Simulation summary

BaZn2Ti2O7 (Imm2) was studied in r2SCAN (remark: signs depend on the cell's orientation), where its e15 equals 0.96 C m⁻², its e24 equals 0.72 C m⁻², its e31 equals -0.19 C m⁻², its e32 equals 0.09 C m⁻² and its e33 equals 1.53 C m⁻².
Within r2SCAN, Ga2Mg2BaN4 (#8) (remark: signs depend on the cell's orientation) is found to have an e11 of -0.08 C m⁻², an e12 of 0.31 C m⁻², an e13 of -0.05 C m⁻², an e15 of 0.07 C m⁻², an e24 of -0.14 C m⁻² and an e26 of 0.24 C m⁻².
Nb3O7F (#8) was studied in r2SCAN (remark: signs depend on the cell's orientation), where its e11 equals 0.02 C m⁻², its e12 equals -0.03 C m⁻², its e13 equals 0.01 C m⁻², its e15 equals 0.05 C m⁻², its e24 equals 0.04 C m⁻² and its e26 equals 0.06 C m⁻².
Within r2SCAN, GaSrAsO (#186) (remark: signs depend on the cell's orientation) is found to have an e15 of 0.45 C m⁻², an e31 of 0.32 C m⁻² and an e33 of 0.06 C m⁻².
cadmium germanium nitride (#122) was studied in r2SCAN (remark: signs depend on the cell's orientation), where its e14 equals 0.59 C m⁻² and its e36 equals 0.52 C m⁻².
TlNb2PS10 (Pc) was studied in r²SCAN+rVV10 and r²SCAN (remark: signs depend on the cell's orientation), where its e11 equals 0.27 C m⁻², its e12 equals -0.05 C m⁻², its e13 equals 0.08 C m⁻², its e15 equals 0.02 C m⁻², its e24 equals 0.07 C m⁻² and its e26 equals -0.13 C m⁻².
V2TiMnO6 (#1) was studied in r²SCAN+U and HSE06 (remark: signs depend on the cell's orientation), where its e11 equals 0.29 C m⁻², its e12 equals -0.48 C m⁻², its e13 equals -0.01 C m⁻², its e14 equals 0.27 C m⁻², its e15 equals -0.96 C m⁻² and its e16 equals -0.31 C m⁻².
SnAg2BaSe3S (#1) was studied in r²SCAN+rVV10 and r²SCAN (remark: signs depend on the cell's orientation), where its e21 equals 0.08 C m⁻², its e22 equals 0.12 C m⁻², its e23 equals -0.03 C m⁻², its e24 equals 0.00 C m⁻², its e25 equals 0.02 C m⁻² and its e26 equals -0.10 C m⁻².
Within r²SCAN+rVV10 and r²SCAN, BOS (#1) (remark: signs depend on the cell's orientation) is found to have an e21 of -0.07 C m⁻², an e22 of 0.12 C m⁻², an e23 of -0.09 C m⁻², an e24 of 0.10 C m⁻², an e25 of 0.01 C m⁻² and an e26 of 0.01 C m⁻².
Within r²SCAN+rVV10 and r²SCAN, SeF (#1) (remark: signs depend on the cell's orientation) is found to have an e31 of -0.15 C m⁻², an e32 of -0.04 C m⁻², an e33 of -0.54 C m⁻², an e34 of 0.02 C m⁻², an e35 of 0.07 C m⁻² and an e36 of 0.03 C m⁻².
ReTb3O7 (#38) was studied in r²SCAN and HSE06 (remark: signs depend on the cell's orientation), where its e15 equals 0.15 C m⁻², its e24 equals -0.75 C m⁻², its e31 equals 0.16 C m⁻², its e32 equals -0.52 C m⁻² and its e33 equals -1.73 C m⁻².
Within r²SCAN+rVV10 and r²SCAN, ordered InTe0.5S2.5 (#1) (remark: signs depend on the cell's orientation) is found to have an e31 of -0.22 C m⁻², an e32 of -0.25 C m⁻², an e33 of 0.04 C m⁻², an e34 of -0.13 C m⁻², an e35 of 0.56 C m⁻² and an e36 of 0.09 C m⁻².
Within r2SCAN, AlIrFeTi (#216) (remark: signs depend on the cell's orientation) is found to have an e14 of -0.70 C m⁻².
Within r²SCAN+rVV10 and r²SCAN, alpha-platinum dioxide (#186) (remark: signs depend on the cell's orientation) is found to have an e15 of 0.11 C m⁻², an e31 of 0.03 C m⁻² and an e33 of -0.04 C m⁻².
Within r2SCAN, As2Te2O9 (Cc) (remark: signs depend on the cell's orientation) is found to have an e11 of 0.25 C m⁻², an e12 of 0.26 C m⁻², an e13 of 0.13 C m⁻², an e15 of 0.03 C m⁻², an e24 of -0.19 C m⁻² and an e26 of -0.13 C m⁻².
BCBF (#8) was studied in r2SCAN (remark: signs depend on the cell's orientation), where its e11 equals 0.34 C m⁻², its e12 equals 0.08 C m⁻², its e13 equals -0.33 C m⁻², its e15 equals 0.14 C m⁻², its e24 equals 0.20 C m⁻² and its e26 equals 0.71 C m⁻².
Within r²SCAN+rVV10 and r²SCAN, CuAu-ordered GaSb0.5As0.5 (remark: signs depend on the cell's orientation) is found to have an e15 of -0.27 C m⁻² and an e31 of -0.26 C m⁻².
ZnBeTe2 (Pmn21) was studied in r²SCAN+rVV10 and r²SCAN (remark: signs depend on the cell's orientation), where its e15 equals 0.04 C m⁻², its e24 equals 0.01 C m⁻², its e31 equals 0.04 C m⁻², its e32 equals 0.05 C m⁻² and its e33 equals -0.18 C m⁻².
Within r2SCAN, GaPOSe3 (#1) (remark: signs depend on the cell's orientation) is found to have an e11 of 0.11 C m⁻², an e12 of 0.12 C m⁻², an e13 of 0.04 C m⁻², an e14 of 0.02 C m⁻², an e15 of -0.05 C m⁻² and an e16 of -0.04 C m⁻².
CrAgP2Se6 (#5) was studied in r²SCAN+rVV10 and PBEsol+U (remark: signs depend on the cell's orientation), where its e34 equals 0.02 C m⁻² and its e36 equals 0.00 C m⁻².
SrBa3N2F2 (#8) was studied in r2SCAN (remark: signs depend on the cell's orientation), where its e31 equals -0.50 C m⁻², its e32 equals -0.68 C m⁻², its e33 equals 1.49 C m⁻² and its e35 equals 1.33 C m⁻².
Co2K3F7 (#5) was studied in r²SCAN+U and HSE06 (remark: signs depend on the cell's orientation), where its e14 equals 0.00 C m⁻², its e16 equals 0.00 C m⁻², its e21 equals -0.01 C m⁻², its e22 equals 0.03 C m⁻², its e23 equals 0.00 C m⁻² and its e25 equals -0.01 C m⁻².
SnGaAgTe4 (#82) was studied in r²SCAN+rVV10 and r²SCAN (remark: signs depend on the cell's orientation), where its e14 equals 0.08 C m⁻², its e15 equals 0.10 C m⁻², its e31 equals 0.14 C m⁻² and its e36 equals 0.18 C m⁻².
MoWBa2O8 (#82) was studied in r2SCAN (remark: signs depend on the cell's orientation), where its e14 equals 0.01 C m⁻², its e15 equals -0.01 C m⁻², its e31 equals 0.01 C m⁻² and its e36 equals -0.01 C m⁻².